Q: What does MS-PBEl give for the point defect Zn_Ag in Ag1 Ba1 In1 Mg2 [I4mm] (20% Zn substitution)?
A: The density of states within about 0.4 eV of the Fermi level is 0.687 states/eV per atom.

Task: estimate the r2SCAN result for the point defect Mg_Cr (4-fold site) in C6 Cr23 [Fm-3m] (sublattice concentration 1/23).
Answer: density of states within about 0.4 eV of the Fermi level 0.826 states/eV per atom

Q: What does rVV10 give for a neutral S vacancy (site 4 of 10) in NbTi2Mo2S10 [Cm] (30-atom cell)?
A: The density of states within about 0.4 eV of the Fermi level is 0.499 states/eV per atom.

Task: estimate the PET-MAD-S 1.6 (machine-learned potential) result for Al substituting for Ga in Sc4Ru2GaSn [R-3m] (1 in 4).
Answer: substitution energy 0.3 eV

Q: What does r2SCAN+rVV10 give for C1 Cr3 N5 Ti3 [P3m1] (remark: not the ground state)?
A: The density of states within about 0.4 eV of the Fermi level is 0.369 states/eV per atom, the spin polarisation near the Fermi level is 37.61 % and the largest spin moment on one atom is 2.585 μB.

Q: What does EAM (force field) give for Co1 Cu4 Ni3 [Fmm2]?
A: The shear modulus (Hill average) is 63.98 GPa, the Young's modulus (Hill average) is 165.1 GPa, the highest zone-centre vibration of the computed cell is 298.2 cm⁻¹, the energy of mixing from NiCu and CoCu in the Pmma structure is 0.424 meV/atom, the Poisson's ratio (Hill average) is 0.290 and the longitudinal speed of sound in a polycrystal is 4.955 km/s.

Q: What does optPBE-vdW give for YScCu2Ga2 [P-3m1]?
A: The density of states within about 0.4 eV of the Fermi level is 0.580 states/eV per atom.

Task: estimate the MACE-MPA-0 (machine-learned potential) result for an atomically thin sheet of As1 P1 [P2₁/m] (number of layers: 1) (remark: doubtful: it includes the strain energy of another functional's geometry).
Answer: formation energy 0.1 eV per atom